Calculated properties

amorphous SiO2 with 4.1 OH per nm², etch step (*O)2SiF(OH) + HF(g) + HF(g) → (*O)2SiF2 + HF(g) + H2O(g) (HF replacing OH, with a second HF as the proton's relay), at a site where one Si atom starts bonded to F at 1.59, O at 1.59, O at 1.61, O at 1.63 Å, 1.45 nm² cell
functional: ωB97M-V//r²SCAN+rVV10 with a CCSD(T) cluster correction
remark: not checked against measurements; one patch of a glass that a learned potential made; one site of one small amorphous model; the reference surface relaxed to a lower form; the surface is metastable, as it has a lower form
co-adsorption energy of both molecules before reaction (negative if bound): -0.95 eV
reaction energy (from the separated reactants to the separated products): -0.26 eV
reaction energy (from the separated reactants to the adsorbed products, before desorption): -1.15 eV
desorption energy of both gaseous products: 0.89 eV

Si(100)-(2×1):H with one H on each dimer atom, etch step (*Si)2(*SiH)SiF + HF(g) + H2O(g) → (*Si)(*SiH)SiF2 + *SiH + H2O(g) (HF breaking the Si-Si back bond, with H2O as the proton's relay), 1.18 nm² slab cell
functional: RPBE//r²SCAN+rVV10
remark: not checked against measurements
co-adsorption energy of both molecules before reaction (negative if bound): -0.28 eV
reaction energy (from the separated reactants to the separated products): -0.33 eV
reaction energy (from the separated reactants to the adsorbed products, before desorption): -0.22 eV
desorption energy of the gaseous product: -0.11 eV

β-Si$_{3}$N$_{4}$(0001) with 6.0 × 10^14 cm⁻² NH$_{2}$ and 6.0 × 10^14 cm⁻² NH, etch step (*N)2(*NH)Si(NH2) + HF(g) + NH3(g) → (*N)2SiF(NH2)···*NH2 + NH3(g) (HF adding across the Si-N back bond (to *NH), with NH3 as the proton's relay), 1.50 nm² slab cell
functional: HSE06-D3(BJ)//r²SCAN+rVV10
remark: not checked against measurements
co-adsorption energy of both molecules before reaction (negative if bound): -1.19 eV
reaction energy (from the separated reactants to the separated products): 0.38 eV
reaction energy (from the separated reactants to the adsorbed products, before desorption): 0.06 eV
desorption energy of the gaseous product: 0.32 eV

Ge(111) surface with each topmost Ge atom bonded to one H atom, etch step (*Ge)SiI3 + HF(g) + H2O(g) → *GeH + H2O(g) + SiI3F(g) (HF breaking the last Si-Ge back bond, with H2O as the proton's relay), A$_{cell}$ = 1.25 nm²
functional: HSE06-D3(BJ)//r²SCAN+rVV10
remark: not checked against measurements
co-adsorption energy of both molecules before reaction (negative if bound): -0.79 eV
reaction energy (from the separated reactants to the separated products): -0.05 eV
reaction energy (from the separated reactants to the adsorbed products, before desorption): -0.81 eV
desorption energy of both gaseous products: 0.76 eV

fluorinated rutile SnO2(110), with 4.7 terminal F and 4.7 bridging F per nm², etch step *SnF + *O + HF(g) + HF(g) → *SnF-F + *O-H + HF(g) (HF splitting its H-F bond over SnF and O, with a second HF as the proton's relay), A$_{cell}$ = 1.29 nm²
functional: HSE06-D3(BJ)//r²SCAN+rVV10
remark: not checked against measurements; sensitive to the slab's thickness
co-adsorption energy of both molecules before reaction (negative if bound): -0.77 eV

fluorinated C-type (bixbyite) In$_{2}$O$_{3}$(111) with 3.4 μ-F per nm², etch step *InF2 + *O + HF(g) + HF(g) → *InF2-F + *O-H + HF(g) (HF splitting its H-F bond over InF2 and O, with a second HF as the proton's relay), A$_{cell}$ = 1.78 nm²
functional: RPBE//r²SCAN+rVV10
remark: not checked against measurements
co-adsorption energy of both molecules before reaction (negative if bound): -0.69 eV
reaction energy (from the separated reactants to the separated products): -0.43 eV
reaction energy (from the separated reactants to the adsorbed products, before desorption): -0.89 eV
desorption energy of the gaseous product: 0.46 eV

4H-SiC(0001), with one OH on each top Si atom, etch step (*C)3Si(OH) + HF(g) + HF(g) → (*C)3SiF + HF(g) + H2O(g) (HF replacing OH, with a second HF as the proton's relay), 0.98 nm² slab cell
functional: HSE06-D3(BJ)//r²SCAN+rVV10
remark: not checked against measurements; on the hexagonally stacked one of this polytype's two terraces
co-adsorption energy of both molecules before reaction (negative if bound): -0.95 eV
reaction energy (from the separated reactants to the separated products): -0.11 eV
reaction energy (from the separated reactants to the adsorbed products, before desorption): -1.12 eV
desorption energy of both gaseous products: 1.00 eV

amorphous Al2O3 with 7.2 F per nm², etch step *AlF2 + *O + HF(g) + H2O(g) → *AlF2-F + *O-H + H2O(g) (HF splitting its H-F bond over AlF2 and O, with H2O as the proton's relay), at a site with one Al that starts bonded to F at 1.65, F at 1.72, O at 1.79 and O at 1.82 Å, 1.11 nm² cell
functional: r²SCAN+rVV10
remark: not checked against measurements; one patch of a glass that a learned potential made; one site of one small amorphous model; the surface is metastable, as it has a lower form
co-adsorption energy of both molecules before reaction (negative if bound): -2.28 eV

Si$_{0.5}$Ge$_{0.5}$(100) with each Si–Ge dimer capped by OH at Si and H at Ge, alternating sides along the row, etch step (*Ge)2(*GeH)Si(OH) + HF(g) + HF(g) → (*Ge)2(*GeH)SiF + HF(g) + H2O(g) (HF replacing OH, with a second HF as the proton's relay), Si site with initial bond lengths Si-O 1.66 Å and Si-Ge 2.39, 2.39, 2.46 Å, breaking the 1.66 Å bond, 1.22 nm² cell
functional: HSE06-D3(BJ)//r²SCAN+rVV10
remark: not checked against measurements; one random arrangement of the alloy
co-adsorption energy of both molecules before reaction (negative if bound): -1.13 eV
reaction energy (from the separated reactants to the separated products): -0.33 eV
reaction energy (from the separated reactants to the adsorbed products, before desorption): -1.17 eV
desorption energy of both gaseous products: 0.84 eV

InP(100)-(2×2), ending in P dimers with one H each, etch step *In + *PH + HF(g) + NH3(g) → *In-F + *PH-H + NH3(g) (HF splitting its H-F bond over In and PH, with NH3 as the proton's relay), 1.39 nm² slab cell
functional: r²SCAN+rVV10
remark: not checked against measurements
co-adsorption energy of both molecules before reaction (negative if bound): -1.26 eV
reaction energy (from the separated reactants to the separated products): -0.66 eV
reaction energy (from the separated reactants to the adsorbed products, before desorption): -0.96 eV
desorption energy of the gaseous product: 0.30 eV

GaAs(110), with one OH on each top Ga and one H on each top As, etch step *Ga + *OH + HF(g) + HF(g) → *Ga-F + HF(g) + H2O(g) (HF turning OH into H2O, with a second HF as the proton's relay), 1.35 nm² slab cell
functional: HSE06-D3(BJ)//r²SCAN+rVV10
remark: not checked against measurements; the surface is metastable, as it has a lower form
co-adsorption energy of both molecules before reaction (negative if bound): -1.37 eV
reaction energy (from the separated reactants to the separated products): -0.35 eV
reaction energy (from the separated reactants to the adsorbed products, before desorption): -1.42 eV
desorption energy of both gaseous products: 1.07 eV

fluorinated ($\bar{1}$11)-oriented slab of monoclinic HfO$_{2}$ with 18.3 × 10¹⁴ fluorine atoms per cm², etch step *HfF5 + *O + HF(g) + H2O(g) → *HfF5-F + *O-H + H2O(g) (HF splitting its H-F bond over HfF5 and O, with H2O as the proton's relay), 1.31 nm² slab cell
functional: HSE06-D3(BJ)//r²SCAN+rVV10
remark: not checked against measurements; the surface is metastable, as it has a lower form
co-adsorption energy of both molecules before reaction (negative if bound): -1.78 eV